Simulation summary

At the r2SCAN+D3(BJ) level, a neutral vacant ruthenium site (Va_Ru) in YRuIrSi₂ [No. 119] (25-atom supercell, elemental reference states) shows a defect formation energy of 2.38 eV. According to DFT-PBEsol, a neutral vacant titanium site (Va_Ti) in TiRhCuAl [No. 216] (32-atom supercell, elemental reference states) has a defect formation energy of 2.05 eV. At the DFT-r2SCAN level, a neutral Sb vacancy (8-fold site) in Rb6AlSb3 [P21/m] (40-atom cell, from the pure elements) shows a defect formation energy of 2.85 eV. At the DFT-HSE06 level, neutral antisite indium on the gallium sublattice (In_Ga) (site 2 of 3) in InGa₅P₆ [No. 3] (24-atom supercell, elemental reference states) (remark: doubtful: it includes the strain energy of another functional's geometry) shows a defect formation energy of 0.52 eV.